With r²SCAN on HSE06 geometries, we obtain for the C–Ta complex ($\mathrm{C_{O}}$–$\mathrm{Ta_{Hf}}$) in o-hafnium oxide (Pca2$_1$, #29) (charge 0, spin 1/2, on the O site with 3 Hf at a mean 2.10 Å, about C1 symmetry, nucleus: O with 4 Hf at 2.13 to 2.25 Å, 2.83 Å from the atom with the most spin) (remark: this charge is never the stable one; the electron may be partly the host's own) an oxygen-17 quadrupole coupling constant (QCC) of -1.32 MHz and an integrated spin magnetization in the atom's Voronoi volume of 0.026 electrons.
Calculations on a Pt substitutional on Al ($\mathrm{Pt_{Al}}$) in alpha-alumina (R-3c, #167) (charge 0, spin 1/2, about C1 symmetry, nucleus: O with 4 Al at 1.82 to 2.01 Å, 4.26 Å from the atom with the most spin) with r²SCAN on HSE06 geometries (remark: the sign means little, as η is near 1) yield an oxygen-17 quadrupole coupling constant (QCC) of 2.05 MHz.
Calculations on the F–Ti complex ($\mathrm{F_{O}}$–$\mathrm{Ti_{Mg}}$) in magnesium oxide (charge +1, spin 1, about C4v symmetry, nucleus: O with 5 Mg at 2.05 to 2.11 Å and 1 Ti at 2.16 Å, 2.16 Å from the atom with the most spin) with r²SCAN on HSE06 geometries yield an oxygen-17 quadrupole coupling constant (QCC) of -0.46 MHz and an integrated spin magnetization in the atom's Voronoi volume of 0.061 electrons.
With r²SCAN on HSE06 geometries, we obtain for Hf on Ge's site next to N on O's site in α-quartz GeO2 (P3121) (charge +1, spin 1, about C1 symmetry, nucleus: O with 2 Ge at 1.73 to 1.74 Å, 2.7 Å from the atom with the most spin) an oxygen-17 quadrupole coupling constant (QCC) of -7.29 MHz and an integrated spin magnetization in the atom's Voronoi volume of 0.029 electrons.
Calculations on Ag on Ga's site in beta-Ga2O3 (C2/m) (charge +1, spin 1/2, on the Ga site with 6 O at a mean 2.00 Å, about C1 symmetry, nucleus: O with 2 Ga at 1.87 to 2.00 Å and 1 Ag at 2.00 Å, 3.23 Å from the atom with the most spin) with PBEsol on HSE06 geometries (remark: the sign means little, as η is near 1) yield an oxygen-17 quadrupole coupling constant (QCC) of 7.91 MHz.
Calculations on the Cu–N complex ($\mathrm{Cu_{Zn}}$–$\mathrm{N_{O}}$) in zinc oxide (charge -1, spin 1/2, about C3v symmetry, nucleus: O with 4 Zn at 1.95 to 2.03 Å, 4.91 Å from the atom with the most spin, mean of 3 alike) with r²SCAN on HSE06 geometries yield an oxygen-17 quadrupole coupling constant (QCC) of 0.50 MHz and an integrated spin magnetization in the atom's Voronoi volume of 0.009 electrons.
Calculations on Re on Si's site in alpha-quartz SiO2 (P3221) (charge 0, spin 1/2, about C2 symmetry, nucleus: O with 1 Si at 1.62 Å and 1 Re at 1.89 Å, 1.89 Å from the atom with the most spin, mean of 2 alike) with r²SCAN on HSE06 geometries yield an oxygen-17 quadrupole coupling constant (QCC) of -4.58 MHz and an integrated spin magnetization in the atom's Voronoi volume of 0.066 electrons.
With r²SCAN on HSE06 geometries, we obtain for the Al–vacancy complex ($\mathrm{Al_{Y}}$–$\mathrm{v_{O}}$) in cubic yttrium oxide (Ia-3, #206) (charge -1, spin 1/2, on the Y site with 6 O at a mean 2.28 Å, about C1 symmetry, nucleus: O with 1 Al at 1.80 Å and 3 Y at 2.30 to 2.39 Å, 4.39 Å from the atom with the most spin) (remark: the sign means little, as η is near 1) an oxygen-17 quadrupole coupling constant (QCC) of -0.80 MHz.
Calculations on the Y–Y complex ($\mathrm{Y_{Zr}}$–$\mathrm{Y_{Zr}}$) in ordered Hf$_{0.5}$Zr$_{0.5}$O$_2$ (Pc, #7) (polar orthorhombic phase, Hf and Zr in alternate (001) planes, charge -1, spin 1/2, about C1 symmetry, nucleus: O with 2 Hf at 2.09 to 2.12 Å and 1 Zr at 2.22 Å, 2.71 Å from the atom with the most spin) with r²SCAN on HSE06 geometries (remark: this charge is never the stable one) yield an oxygen-17 quadrupole coupling constant (QCC) of 0.81 MHz and an integrated spin magnetization in the atom's Voronoi volume of 0.072 electrons.
Calculations on an Ir substitutional on Ti ($\mathrm{Ir_{Ti}}$) in rutile titanium dioxide (charge +3, spin 1, about D2h symmetry, nucleus: O with 3 Ti at 1.94 to 2.00 Å, 4.56 Å from the atom with the most spin, mean of 8 alike) with hybrid DFT (HSE06) (remark: the ground state is unsure; the sign means little, as η is near 1) yield an oxygen-17 quadrupole coupling constant (QCC) of -1.42 MHz and a quadrupolar asymmetry parameter η$_Q$ of 0.96.
Calculations on P on Si's site next to interstitial H in ZrSiO4 (I41/amd) (charge -1, spin 1/2, about C1 symmetry, nucleus: O with 1 Si at 1.61 Å and 2 Zr at 2.19 to 2.20 Å, 2.2 Å from the atom with the most spin) with hybrid DFT (HSE06) (remark: this charge is never the stable one; the sign means little, as η is near 1) yield an oxygen-17 quadrupole coupling constant (QCC) of -2.84 MHz and a quadrupolar asymmetry parameter η$_Q$ of 0.91.
With r²SCAN on HSE06 geometries, we obtain for the C–Ca complex ($\mathrm{C_{O}}$–$\mathrm{Ca_{Zr}}$) in baddeleyite (zirconia) (charge -1, spin 1/2, on the O site with 3 Zr at a mean 2.09 Å, about C1 symmetry, nucleus: O with 4 Zr at 2.12 to 2.27 Å, 2.7 Å from the atom with the most spin) an oxygen-17 quadrupole coupling constant (QCC) of -0.81 MHz and an integrated spin magnetization in the atom's Voronoi volume of 0.014 electrons.
With r²SCAN on HSE06 geometries, we obtain for the F–Si complex ($\mathrm{F_{O}}$–$\mathrm{Si_{Hf}}$) in hafnon (hafnium silicate) (charge 0, spin 1/2, about C1 symmetry, nucleus: O with 2 Si at 1.66 to 1.74 Å and 1 Hf at 2.35 Å, 1.74 Å from the atom with the most spin) an oxygen-17 quadrupole coupling constant (QCC) of -4.82 MHz and an integrated spin magnetization in the atom's Voronoi volume of 0.051 electrons.